Calculated properties

1. a shorted capacitor of wurtzite AlN (0001) between Ti-ended TiN(111) electrodes, 8 cation planes thick, rock-salt TiN strained to fit the film, abrupt single-domain model, with 1/3 N removed for each outermost cation at its top interface, polarized away from the top interface: RPBE on r²SCAN+rVV10 geometries (remark: not checked against measurements) out-of-plane electric field E_z inside the film (negative if antiparallel to P) 6.9 MV/cm
2. ferroelectric Pca2_1 Hf0.5Zr0.5O2(001) film sandwiched between Ru(0001) electrodes under short-circuit conditions, thickness: 8 cation planes, alloy: ordered, electrodes: hcp Ru strained to the film, model: abrupt single-domain, P reference: cubic fluorite: PBEsol on r²SCAN+rVV10 geometries (remark: not checked against measurements; the electrode is strained by up to 5.9%) out-of-plane electric field E_z inside the film (negative if antiparallel to P) 2.6 MV/cm
3. RuO2/o-Hf0.5Zr0.5O2/RuO2 stack in short circuit ((001)-oriented Pca2_1 film, O-terminated (100) electrodes), 8 cation planes thick, ordered alloy, rutile RuO2 strained to fit the film, abrupt single-domain model, polarization counted from cubic fluorite, with 1/2 H added for each outermost cation at its top interface, polarized toward the top interface: RPBE on r²SCAN+rVV10 geometries (remark: not checked against measurements; an electrode reconstructed; sensitive to spin) out-of-plane electric field E_z inside the film (negative if antiparallel to P) -7.0 MV/cm
4. shorted MIM capacitor with a wurtzite Al0.67Sc0.33N(0001) dielectric and Mo(110) electrodes, 8 cation planes thick, ordered alloy with zigzag chains of the rarer cation, bcc Mo strained to fit the film, single domain, with Mg in place of all the outermost cations at its top interface, polarized away from the top interface: RPBE on r²SCAN+rVV10 geometries (remark: not checked against measurements) out-of-plane electric field E_z inside the film (negative if antiparallel to P) -1.6 MV/cm
5. ferroelectric Pca2_1 HfO2(001) film sandwiched between Mo(110) electrodes under short-circuit conditions, 8 cation planes thick, bcc Mo strained to fit the film, abrupt single-domain model, polarization counted from cubic fluorite, with 1 O removed for each outermost cation at its top interface, polarized toward the top interface: PBEsol on r²SCAN+rVV10 geometries (remark: not checked against measurements) out-of-plane electric field E_z inside the film (negative if antiparallel to P) -5.3 MV/cm
6. short-circuited NbN(111)/Al0.86Sc0.14N(0001)/NbN(111) capacitor with a wurtzite film and Nb-terminated electrodes, film thickness 8 cation planes, less abundant cation ordered in zigzag chains, rock-salt-structured NbN strained in-plane to match the film, atomically sharp interfaces, single-domain state: RPBE on r²SCAN+rVV10 geometries (remark: not checked against measurements) out-of-plane electric field E_z inside the film (negative if antiparallel to P) 5.4 MV/cm
7. a shorted capacitor of tetragonal (P4mm) PbTiO3 (001) between Ru(0001) electrodes, 11 cation planes thick, ending in TiO2, hcp Ru strained to fit the film, abrupt single-domain model: TASK on r²SCAN+rVV10 geometries (remark: not checked against measurements; a band edge is near the Fermi level in r2SCAN+rVV10, so carriers may spill into the film) out-of-plane electric field E_z inside the film (negative if antiparallel to P) -1.2 MV/cm
8. ferroelectric Pca2_1 Hf0.5Zr0.5O2(001) film sandwiched between Mo(110) electrodes under short-circuit conditions, 8 cation planes thick, ordered alloy, bcc Mo strained to fit the film, abrupt single-domain model, polarization counted from cubic fluorite, with 1/2 O removed for each outermost cation at its top interface, polarized toward the top interface: RPBE on r²SCAN+rVV10 geometries (remark: not checked against measurements) out-of-plane electric field E_z inside the film (negative if antiparallel to P) -2.5 MV/cm
9. ferroelectric Pca2_1 ZrO2(001) film sandwiched between Zr(0001) electrodes under short-circuit conditions, 8 cation layers thick, hcp Zr strained to match the film, abrupt interfaces, single domain, polarization relative to cubic fluorite: r²SCAN+rVV10 (remark: not checked against measurements; the electrode is strained by up to 6.2%; an electrode reconstructed) out-of-plane electric field E_z inside the film (negative if antiparallel to P) -0.9 MV/cm
10. short-circuited TiN(111)/Al0.67Sc0.33N(0001)/TiN(111) capacitor with a wurtzite film and Ti-terminated electrodes, 8 cation planes thick, ordered alloy with zigzag chains of the rarer cation, rock-salt TiN strained to fit the film, abrupt single-domain model, with 1/3 N removed and 1/3 O added for each outermost cation at its top interface, polarized away from the top interface: r²SCAN+rVV10 (remark: not checked against measurements; the electrode is strained by up to 5.6%) out-of-plane electric field E_z inside the film (negative if antiparallel to P) 8.0 MV/cm
11. short-circuited bottom SrRuO3(001) (SrO-terminated) / tetragonal P4mm PbTiO3(001) / top Ag(001) capacitor, 17 cation planes terminated by TiO2, cubic perovskite SrRuO3 and fcc Ag electrodes strained to the film, abrupt, single domain, P pointing away from the top electrode after spontaneous back-switching from the opposite direction: LDA on r²SCAN+rVV10 geometries (remark: not checked against measurements; the top electrode is strained by up to 5.0%; sensitive to the k-mesh; carriers spilled into the film in r2SCAN+rVV10, so barriers and fields reflect a pinned band edge, not the interface) out-of-plane electric field E_z inside the film (negative if antiparallel to P) -3.2 MV/cm
12. tetragonal PbZr0.5Ti0.5O3(001) thin film (space group P4mm) with gold (001) top and bottom electrodes shorted together, film 17 cation planes thick, (Zr,Ti)O2 termination, ordered-alloy model, Au (fcc) strained to fit the film, abrupt monodomain interfaces: LDA on r²SCAN+rVV10 geometries (remark: not checked against measurements; sensitive to the k-mesh) out-of-plane electric field E_z inside the film (negative if antiparallel to P) -3.4 MV/cm
13. TiN/o-Hf0.5Zr0.5O2/TiN stack in short circuit ((001)-oriented Pca2_1 film, Ti-terminated (111) electrodes), 8 cation planes thick, ordered alloy, rock-salt TiN strained to fit the film, abrupt single-domain model, polarization counted from cubic fluorite, with Nb in place of all the outermost cations and 1/2 O added for each outermost cation at its top interface, polarized toward the top interface: TASK on r²SCAN+rVV10 geometries (remark: not checked against measurements) out-of-plane electric field E_z inside the film (negative if antiparallel to P) 2.3 MV/cm
14. tetragonal PbZr0.5Ti0.5O3(001) thin film (space group P4mm) with silver (001) top and bottom electrodes shorted together, 16 cation planes thick, ending in (Zr,Ti)O2 below and PbO above, ordered alloy, fcc Ag strained to fit the film, single domain, polarized away from the top interface: TASK on r²SCAN+rVV10 geometries (remark: not checked against measurements; an interface reacted) out-of-plane electric field E_z inside the film (negative if antiparallel to P) -4.1 MV/cm
15. short-circuited ZrN(111)/Ga0.67Sc0.33N(0001)/ZrN(111) capacitor with a wurtzite film and N-terminated electrodes, film thickness 8 cation planes, less abundant cation ordered in zigzag chains, rock-salt-structured ZrN strained in-plane to match the film, atomically sharp interfaces, single-domain state: r²SCAN+rVV10 (remark: not checked against measurements; an electrode reconstructed) out-of-plane electric field E_z inside the film (negative if antiparallel to P) -8.6 MV/cm
16. ferroelectric Pca2_1 Hf0.5Zr0.5O2(001) film sandwiched between W(110) electrodes under short-circuit conditions, 8 cation planes, ordered alloy, bcc W strained to fit the film, single-domain abrupt model, P vs cubic fluorite, top-interface electrode layer of Nb instead of W, P↓ away from the top: PBEsol on r²SCAN+rVV10 geometries (remark: not checked against measurements) out-of-plane electric field E_z inside the film (negative if antiparallel to P) 4.6 MV/cm
17. a shorted capacitor of wurtzite Al0.86Sc0.14N (0001) between W-ended WN(0001) electrodes, 8 cation planes thick, ordered alloy with zigzag chains of the rarer cation, NiAs-type WN strained to fit the film, abrupt single-domain model: PBEsol on r²SCAN+rVV10 geometries (remark: not checked against measurements) out-of-plane electric field E_z inside the film (negative if antiparallel to P) 4.0 MV/cm
18. ferroelectric Pca2_1 ZrO2(001) film sandwiched between Mo(110) electrodes under short-circuit conditions, 8 cation planes thick, bcc Mo strained to fit the film, abrupt single-domain model, polarization counted from cubic fluorite, with 1/2 O added and 1/2 H added for each outermost cation at its top interface, polarized toward the top interface: r²SCAN+rVV10 (remark: not checked against measurements) out-of-plane electric field E_z inside the film (negative if antiparallel to P) -0.5 MV/cm
19. ferroelectric Pca2_1 Hf0.5Zr0.5O2(001) film sandwiched between Al(110) electrodes under short-circuit conditions, t_FE = 8 cation layers, ordered alloy, Al (FCC) strained to match the FE, single domain, abrupt metal/FE interfaces, P = 0 for cubic fluorite: r²SCAN+rVV10 (remark: not checked against measurements; the electrode is strained by up to 6.9%; an electrode reconstructed) out-of-plane electric field E_z inside the film (negative if antiparallel to P) 2.3 MV/cm
20. a shorted capacitor of polar (Pca21) ZrO2 (001) between Ti-ended TiN(111) electrodes, 8 cation planes thick, rock-salt TiN strained to fit the film, abrupt single-domain model, polarization counted from cubic fluorite, with 1/2 O removed and 1/2 N added for each outermost cation at its top interface, polarized away from the top interface: TASK on r²SCAN+rVV10 geometries (remark: not checked against measurements; a band edge is near the Fermi level in r2SCAN+rVV10, so carriers may spill into the film) out-of-plane electric field E_z inside the film (negative if antiparallel to P) -5.5 MV/cm
21. tetragonal P42/nmc Hf0.5Zr0.5O2 (100) film sandwiched between Ni(001) electrodes under short-circuit conditions, 8 cation planes thick, ordered alloy, clamped to the polar phase's lattice, pseudocubic indices, fourfold axis in the plane along the polar phase's long axis, fcc Ni strained to fit the film, abrupt single-domain model: r²SCAN+rVV10 (remark: not checked against measurements) magnitude of the out-of-plane electric field in the film 0.0 MV/cm
22. shorted capacitor of polar (Pca21) Hf0.5Zr0.5O2 (001) on Ti-ended TiN(111) and under W(110), 8 cation planes thick, ordered alloy, rock-salt TiN and bcc W strained to fit the film, abrupt single-domain model, polarization counted from cubic fluorite, polarized away from the top interface: LDA on r²SCAN+rVV10 geometries (remark: not checked against measurements; the film became distorted at an interface) out-of-plane electric field E_z inside the film (negative if antiparallel to P) -4.8 MV/cm
23. a shorted capacitor of tetragonal (P42/nmc) ZrO2 (100) between Ir(110) electrodes, 8 cation planes thick, clamped to the polar phase's lattice, pseudocubic indices, fourfold axis in the plane along the polar phase's long axis, fcc Ir strained to fit the film, abrupt single-domain model: TASK on r²SCAN+rVV10 geometries (remark: not checked against measurements) magnitude of the out-of-plane electric field in the film 0.4 MV/cm
24. a shorted capacitor of tetragonal (P4mm) KNbO3 (001) between Ag(001) electrodes, 17 cation planes thick, ending in NbO2, fcc Ag strained to fit the film, started as one domain, polarity named as it started: LDA on r²SCAN+rVV10 geometries (remark: not checked against measurements; the film split into two opposed domains, so its polarization and field are only means; sensitive to the k-mesh; carriers spilled into the film in r2SCAN+rVV10, so barriers and fields reflect a pinned band edge, not the interface; rough, as the potential in the film isn't linear) out-of-plane electric field E_z inside the film (negative if antiparallel to P) 0.1 MV/cm